Computed values

compound	space group	method	ρ_calc [g cm⁻³]	energy relative to competing phases [meV/atom]	E_coh [eV per atom]	density of states at the Fermi level [per eV per atom]
TaSeS	P3m1	r²SCAN+rVV10	7.79	29	5.75	0.52
Lu5YCu4	P4mm	r²SCAN	9.42	34	4.32	0.69